First-principles data

formula & space group & system & method & lattice thermal conductivity (a) [W/(m K)] & lattice thermal conductivity (b) [W/(m K)] & lattice thermal conductivity (c) [W/(m K)] \\
\hline
tetragonal BaAl$_4$Sb$_2$O$_{12}$ & I4/m, No. 87 & for T = 600 K & DFT-r2SCAN & 3.8 & 3.8 & 4.8 \\